Simulation summary

Compound & Space group & Case & Functional & Remark & Isotropic ¹⁴N hfcc [MHz] & Axial part b of the ¹⁴N hyperfine interaction (A∥ = a$_{iso}$ + 2b) [MHz] & Spin density integrated over the atom's Voronoi cell [electrons] & Site-projected net spin of p character (PAW sphere) [electrons] \\
\hline
wurtzite AlN & P63mc & Mo on Al's site, charge 0, spin 1/2, about Cs symmetry, nucleus: N with 3 Al at 1.87 to 1.89 Å and 1 Mo at 1.98 Å, 1.98 Å from the atom with the most spin, mean of 2 alike & HSE & the ground state is unsure & -1.65 & 2.44 & 0.054 & 0.019 \\